DFT results

We ran r²SCAN+D3(BJ) on a neutral Mo-on-W antisite in a sheet of WMo2S6 (36-atom cell) and found that its valence band maximum below the vacuum level is 6.1 eV.

When the (110) surface of zinc-blende SiGe (F-43m) (9.8 Å film, hydrogen-capped) is calculated with r2SCAN, the valence band maximum below the vacuum level is 4.6 eV.

We ran HSE06@PBE on the (110) surface of stishovite (silica) (slab thickness = 5.9 Å) and found that its valence band maximum below the vacuum level is 9.5 eV. Experiment gives SiO2 (amorphous) an ionisation energy of 9.4 eV.

We ran WC on the (0001) surface of beta-silicon nitride (P6₃/m, no. 176) (slab thickness = 4.4 Å) and found that its valence band maximum below the vacuum level is 5.9 eV.

When the (010) surface of monoclinic As1 In5 P2 Sb2 (Cm, no. 8) (slab thickness = 8.7 Å) is calculated with HSE03, the valence band maximum below the vacuum level is 5.2 eV.

We ran rev-vdW-DF2 on a sheet of orthorhombic Se1 Te1 W1 (Imm2, no. 44) (1-layer-thick film) and found that its valence band maximum below the vacuum level is 5.0 eV.

We ran LDA on the (110) surface of zinc blende titanium carbide (slab thickness = 10.0 Å) and found that its valence band maximum below the vacuum level is 3.9 eV.

When a sheet of trigonal Hf1 S1 Se1 (P3m1, no. 156) (2-layer stack) is calculated with LDA, the valence band maximum below the vacuum level is 5.9 eV.